DFT results

Compound, Symmetry, Case, Theory, Density of states N(E) averaged over approximately E_F ± 0.2 eV [states/eV per atom]
orthorhombic SrIn2Al2 (100), "Imm2, orthorhombic", film thickness 4.7 Å, DFT (PBE), 0.643
orthorhombic TiTaSi4 (110), "F222, orthorhombic", film thickness 4.2 Å, DFT (PBEsol), 0.717
orthorhombic CaBi2, "Cmcm, orthorhombic", -, DFT (LDA), 0.359
ruthenium aluminide (RuAl), -, "(110) slab, film thickness ~11 Å", DFT (PBE), 0.997
cubic molybdenum (Mo), "Im-3m, cubic", "(110) facet, film thickness 6.7 Å", DFT (r2SCAN), 0.917
tetragonal CoNi2Si6 (100), "I4/mmm, tetragonal", film thickness 7.6 Å, DFT (PBE), 0.261
monoclinic Ni3In2Bi2 (001), "C2/m, monoclinic", film thickness 10.2 Å, DFT (PBE), 0.504
Ru3Pt, Imm2, "(100) surface, 6.8 Å film", DFT (LDA), 1.302